DFT results

1. lutetium niobate in Cmmm: GGA-PBE density 7.123 g/cm³, mean distance to the nearest neighbour 2.023 Å, lattice constant a 6.842 Å, lattice constant b 7.051 Å, lattice constant c 3.207 Å, mean distance from the Lu site to its 6 nearest neighbours 2.197 Å
2. AlGa2In2N5 in Imm2: GGA-PBEsol calculated band gap 0.88 eV
3. Cr3ZnMnO8 in P63mc: r2SCAN meta-GGA net moment 0.85 μB per atom
4. WMoO6 in Amm2, +3% uniaxial strain along [010]: r2SCAN meta-GGA (remark: doubtful) hole mass (harmonic mean over directions) 1.639 m_e